DFT results

HSE gives orthorhombic Ga5AlAs6 (space group C222) a calculated smallest direct gap of 1.519 eV and a hole mass (harmonic mean over directions) of 0.154 m_e.

HSEsol predicts that tetragonal NaAlVO4 (space group I-4) has a calculated band gap of 2.47 eV.